First-principles data

At the DFT-PBE level, AuAg3 (Cmmm) (+3% [001] uniaxial strain, lateral dimensions fixed) shows an average nearest-neighbor distance of 2.939 Å, a shortest center-to-vertex distance in the Ag coordination polyhedron of 2.939 Å and a longest center-to-vertex distance in the Ag coordination polyhedron of 2.995 Å.